Within r2SCAN meta-GGA, Cu₄Pd₃Ti₂ (C2/m, monoclinic) is found to have an elastic constant (C46) of -9.5 GPa. Within r2SCAN meta-GGA, LaNiAl11 (C2/m) is found to have an elastic constant (C46) of -8.1 GPa. SrPtSb2 (P21/m) was studied in r2SCAN+rVV10, where its elastic constant (C46) equals -0.6 GPa. Within r2SCAN+rVV10, cinnabar (HgS) is found to have an elastic constant (C11) of 41.5 GPa, an elastic constant (C12) of 10.9 GPa, an elastic constant (C13) of 17.9 GPa, an elastic constant (C33) of 52.2 GPa, an elastic constant (C44) of 19.6 GPa and an elastic constant (C14) of 9.6 GPa. As measured, HgS (P3221) has a C11 of 35 GPa (α, 300 K), a C12 of 7.02 GPa (cinnabar, single crystal), a C13 of 8.66 GPa (α (cinnabar), single crystal, constant electric field), a C33 of 50.92 GPa (α (cinnabar), single crystal, constant electric field) and a C44 of 21.4 GPa (α (cinnabar), single crystal, constant electric field). Ir₃ScB₃ (P6₃/m, hexagonal) was studied in r2SCAN meta-GGA, where its elastic constant (C11) equals 249 GPa, its elastic constant (C12) equals 113 GPa, its elastic constant (C13) equals 163 GPa, its elastic constant (C33) equals 317 GPa and its elastic constant (C44) equals 101 GPa. InAgGeS₄ (I4̄, tetragonal) was studied in r2SCAN meta-GGA, where its elastic constant (C16) equals 1.6 GPa. InPtHo (P6̄2m, hexagonal) was studied in r2SCAN meta-GGA, where its elastic constant (C11) equals 162 GPa, its elastic constant (C12) equals 97.5 GPa, its elastic constant (C13) equals 97.2 GPa, its elastic constant (C33) equals 123 GPa and its elastic constant (C44) equals 52.9 GPa. Within r2SCAN meta-GGA, LaNi5P2 (Immm) is found to have an elastic constant (C44) of 18.9 GPa, an elastic constant (C55) of 67.6 GPa and an elastic constant (C66) of 63.4 GPa. TiTe₃ (P2₁/m, monoclinic) was studied in r2SCAN+rVV10, where its elastic constant (C44) equals 20.6 GPa, its elastic constant (C55) equals 4.3 GPa, its elastic constant (C66) equals 15.8 GPa, its elastic constant (C15) equals 0.7 GPa, its elastic constant (C25) equals -0.3 GPa and its elastic constant (C35) equals 0.1 GPa. NbAg2Zn3 (P4/mmm) was studied in r2SCAN meta-GGA, where its elastic constant (C11) equals 206 GPa, its elastic constant (C12) equals 66.0 GPa, its elastic constant (C13) equals 102 GPa, its elastic constant (C33) equals 138 GPa, its elastic constant (C44) equals 69.0 GPa and its elastic constant (C66) equals 18.0 GPa. Within r2SCAN meta-GGA, InAu₂Pr (Fm3̄m, cubic) is found to have an elastic constant (C11) of 112 GPa, an elastic constant (C12) of 79.1 GPa and an elastic constant (C44) of 16.7 GPa. YNi3Zn2 (Cmmm) was studied in r2SCAN meta-GGA, where its elastic constant (C44) equals 69.4 GPa, its elastic constant (C55) equals 52.7 GPa and its elastic constant (C66) equals 62.6 GPa. La3Al2Sn2 (Immm) was studied in r2SCAN meta-GGA, where its elastic constant (C44) equals 32.1 GPa, its elastic constant (C55) equals 34.4 GPa and its elastic constant (C66) equals 59.2 GPa. Ca₃BaSi₁₀O₆N₁₂ (P1, triclinic) was studied in r2SCAN meta-GGA, where its elastic constant (C11) equals 296 GPa, its elastic constant (C12) equals 72.5 GPa, its elastic constant (C13) equals 66.1 GPa, its elastic constant (C22) equals 247 GPa, its elastic constant (C23) equals 100 GPa and its elastic constant (C33) equals 299 GPa. C₁₀H₅F₃N₄S (P1̄, triclinic) was studied in r2SCAN+rVV10, where its elastic constant (C24) equals -1.2 GPa, its elastic constant (C25) equals 1.2 GPa, its elastic constant (C26) equals 2.4 GPa, its elastic constant (C34) equals 0.9 GPa, its elastic constant (C35) equals 2.9 GPa and its elastic constant (C36) equals -2.3 GPa. Within r2SCAN meta-GGA, Al₅Ru₆W (Cmmm, orthorhombic) is found to have an elastic constant (C11) of 419 GPa, an elastic constant (C12) of 149 GPa, an elastic constant (C13) of 156 GPa, an elastic constant (C22) of 412 GPa, an elastic constant (C23) of 161 GPa and an elastic constant (C33) of 403 GPa. Within r2SCAN meta-GGA, AlAgLa₂ (P4/mmm, tetragonal) is found to have an elastic constant (C11) of 70.6 GPa, an elastic constant (C12) of 34.2 GPa, an elastic constant (C13) of 45.0 GPa, an elastic constant (C33) of 78.0 GPa, an elastic constant (C44) of 30.6 GPa and an elastic constant (C66) of 38.9 GPa. Within r2SCAN meta-GGA, ZnNi₂CoSc₄ (R3̄m, rhombohedral) is found to have an elastic constant (C11) of 171 GPa, an elastic constant (C12) of 66.5 GPa, an elastic constant (C13) of 61.7 GPa, an elastic constant (C33) of 171 GPa, an elastic constant (C44) of 54.2 GPa and an elastic constant (C14) of -4.3 GPa. Within r2SCAN meta-GGA, NbTa₅C₆ (C2/m, monoclinic) is found to have an elastic constant (C46) of 55.2 GPa. Within r2SCAN meta-GGA, Sn₁₂YbNa₁₀ (I4̄3m, cubic) is found to have an elastic constant (C11) of 34.7 GPa, an elastic constant (C12) of 18.4 GPa and an elastic constant (C44) of 16.3 GPa. InTiHf₂C (P4/mmm, tetragonal) was studied in r2SCAN meta-GGA, where its elastic constant (C11) equals 295 GPa, its elastic constant (C12) equals 66.4 GPa, its elastic constant (C13) equals 87.6 GPa, its elastic constant (C33) equals 274 GPa, its elastic constant (C44) equals 80.6 GPa and its elastic constant (C66) equals 65.9 GPa. VO₂Te (C2/m, monoclinic) was studied in r2SCAN+U+rVV10, where its elastic constant (C11) equals 273 GPa, its elastic constant (C12) equals 124 GPa, its elastic constant (C13) equals 1.0 GPa, its elastic constant (C22) equals 203 GPa, its elastic constant (C23) equals 7.7 GPa and its elastic constant (C33) equals 39.2 GPa. Within r2SCAN meta-GGA, IrSi (P2₁/c, monoclinic) is found to have an elastic constant (C11) of 293 GPa, an elastic constant (C12) of 207 GPa, an elastic constant (C13) of 137 GPa, an elastic constant (C22) of 484 GPa, an elastic constant (C23) of 189 GPa and an elastic constant (C33) of 285 GPa. Ga₂Rh₂Mg (P4/mbm, tetragonal) was studied in r2SCAN meta-GGA, where its elastic constant (C11) equals 225 GPa, its elastic constant (C12) equals 144 GPa, its elastic constant (C13) equals 97.4 GPa, its elastic constant (C33) equals 270 GPa, its elastic constant (C44) equals 65.8 GPa and its elastic constant (C66) equals 41.9 GPa.